compound & symmetry & case & theory & remark & E_vac − E_VBM [eV] \\
\hline
Bi2Sb2S3Te3 & #10 & 2D form, 2 layers & rVV10 & - & 5.3 \\
YCuO3 & Pbcm & (010) surface, 6.1 Å film & r2SCAN+rVV10 & - & 5.6 \\
BaVSn2F8 & P-1 & (010) surface, 16.5 Å film & HISS & - & 5.1 \\
fergusonite LuNbO4(1 1 0) surface & #15 & 14.0 Å film & DFT-PBEsol & - & 5.6 \\
La2ZnIrO6(0 1 0) surface & #14 & 5.7 Å film & DFT-HSE06 & - & 5.4 \\
BiSeBr & #186 & 2D form, 1 layer & r2SCAN+D3(BJ) & doubtful & 6.8 \\
ScBr3 & - & selenium dopant on a bromine site (Se(Br)) in a sheet, 16.7% Se & r2SCAN+D3(BJ)-ATM & - & 7.0 \\
Pb4Cd2Se5Te(10-10) surface & #164 & 7.4 Å film & optB88-vdW & - & 4.9 \\
In3Al2NP4(0 1 0) surface & #8 & 7.8 Å film & DFT-PBEsol & - & 5.5 \\
Pb5Sn2Se7(0 0 1) surface & #12 & 9.5 Å film & DFT-r2SCAN & - & 4.7 \\
SnGe2 & Imma & (001) surface, 12.0 Å film, hydrogen-capped & DFT-PBEsol & - & 4.1 \\
perovskite LuGaO3(1 0 0) surface & #62 & 8.3 Å film & DFT-HSE06 & - & 7.2 \\
Ga2Al2NP3(11-20) surface & #160 & 5.5 Å film & r2SCAN+D3(BJ) & - & 5.6 \\
InGa2AlS6(0 0 1) surface & #15 & 12.4 Å film & DFT-PBEsol & - & 6.4 \\
CuTa2O6(1 0 0) surface & #2 & 7.3 Å film & HSEsol & not the ground state & 7.5 \\
GaAl3P2Sb2(0 1 0) surface & #8 & 6.2 Å film & DFT-r2SCAN & - & 5.5 \\